* cubic Na₃As (Fm3̄m): HSEsol calculated energy gap 0.89 eV
* LiScSn (P63/mmc): PBE calculated energy gap 0.00 eV
* monoclinic CrRbO₃F (Cc): HSE06 calculated energy gap 4.34 eV
* Cs2ReSe4 (Pnma): HSE06 calculated energy gap 0.00 eV
* YB3C3 (Pm-3n), no spin: PBE calculated energy gap 0.27 eV
* orthorhombic MnOCl (Pmmn): PBE calculated energy gap 0.00 eV
* POI3 (R3m): HSE06 calculated energy gap 2.32 eV
* tetragonal TaLuSr₂O₆ (I4/m): r2SCAN calculated energy gap 4.20 eV
* BeH2P2O5 (I213): HSE06 calculated energy gap 8.41 eV
* tetragonal BiTi₆Sb (P4̄m2): PBE calculated energy gap 0.00 eV
* rhombohedral ordered Sr₀.₇₅Ca₀.₂₅O (R3̄m): r²SCAN+rVV10 calculated energy gap 3.77 eV
* triclinic V₅Al₃O₁₂ (P1): r²SCAN+U calculated energy gap 1.10 eV